- initially clean ZrN(100) with 4.8 nm⁻² of N replaced, each by 3 F, periodic surface cell, 0.84 nm² in area: RPBE//r2SCAN+rVV10 (remark: a rebuilt layer, which a real surface needn't reach; its electronic state is in doubt) Φ 4.53 eV, ΔΦ relative to the unmodified surface 2.40 eV
- initially bare NiSi(010), in the setting Pnma, whose b is the shortest axis, after adsorbing 0.9 S per nm², 1.13 nm² cell: r2SCAN+rVV10 (remark: a rebuilt layer, which a real surface needn't reach; the starting surface has a lower form) Φ 4.96 eV, ΔΦ relative to the unmodified surface 0.17 eV
- IrAl$_3$ in P6$_3$/mmc, freestanding 1.93 nm (0001) film, 15-atomic-layer slab with two Al-terminated surfaces, each cleaved 1.32 Å above the underlying mixed Al–Ir layer: RPBE on rescaled r2SCAN geometries (remark: this method missed its lab check on elements' work functions) work function Φ 3.74 eV
- tantalum disilicide in P6$_2$22, freestanding [2-1-10]-oriented nanowire, 0.83 nm in diameter,, 18 atoms/cell, cell formula Ta$_6$Si$_{12}$: PBEsol on rescaled r2SCAN geometries (remark: this method missed its lab check on elements' work functions; partly reconstructed from the ideal cut) work function Φ 4.63 eV
- AuAl2 in Fm-3m, free-standing 0.85 nm thick (110) film, 4 atomic layers: PBEsol on rescaled r2SCAN geometries (remark: this method missed its lab check on elements' work functions) work function Φ 4.61 eV
- tungsten disilicide in I4/mmm, freestanding 1.14 nm (110) film, 5 atomic planes, ordered array of 5.6 F adatoms per nm² on the upper surface: RPBE on rescaled r2SCAN geometries (remark: this method missed its lab check on elements' work functions) work function Φ averaged over both faces 5.07 eV
- Al$_3$Cu$_2$ in P-3m1, freestanding [10-10]-oriented nanowire, 0.48 nm in diameter,, 9 atoms/cell, cell formula Al$_5$Cu$_4$: r2SCAN meta-GGA (remark: this method missed its lab check on elements' work functions; partly reconstructed from the ideal cut) work function Φ 4.19 eV
- Al$_3$Os$_2$ in I4/mmm, freestanding [110]-oriented nanowire, 0.77 nm in diameter,, 15 atoms/cell, cell formula Al$_9$Os$_6$: r2SCAN meta-GGA (remark: this method missed its lab check on elements' work functions; magnetic here, unlike the bulk, perhaps spuriously) work function Φ 4.45 eV